Simulation summary

Within r²SCAN, LaNi4Ge2 in R-3m is found to have a L* value of 76, an a* (CIELAB colour) of 4, a CIELAB b* (+ yellow, − blue) of 3 and a CIELAB chroma C* of 5.
Within r²SCAN, ScZrIrZn in F-43m is found to have a L* value of 69, an a* (CIELAB colour) of 7, a CIELAB b* (+ yellow, − blue) of 2 and a CIELAB chroma C* of 7.
Pd2Cu5Al in Pbam was studied in r²SCAN, where its L* value equals 83, its a* (CIELAB colour) equals 2, its CIELAB b* (+ yellow, − blue) equals 6 and its CIELAB chroma C* equals 7.
Within r²SCAN, SrPdCuGa2 in I-4m2 is found to have a L* value of 86, an a* (CIELAB colour) of -6, a CIELAB b* (+ yellow, − blue) of 11 and a CIELAB chroma C* of 13.
TaNiP in P21/m was studied in r²SCAN, where its L* value equals 75, its a* (CIELAB colour) equals 0.00, its CIELAB b* (+ yellow, − blue) equals -2 and its CIELAB chroma C* equals 2.
Ca2Cu3ZnGa4 in P-4m2 was studied in r²SCAN, where its L* value equals 88, its a* (CIELAB colour) equals -4, its CIELAB b* (+ yellow, − blue) equals 8 and its CIELAB chroma C* equals 9.
SrAgGe in P-6m2 was studied in r²SCAN, where its L* value equals 74, its a* (CIELAB colour) equals 5, its CIELAB b* (+ yellow, − blue) equals 0.00 and its CIELAB chroma C* equals 5.
HfNiCuAl in P-3m1 was studied in r²SCAN, where its L* value equals 74, its a* (CIELAB colour) equals -2, its CIELAB b* (+ yellow, − blue) equals 0.00 and its CIELAB chroma C* equals 2.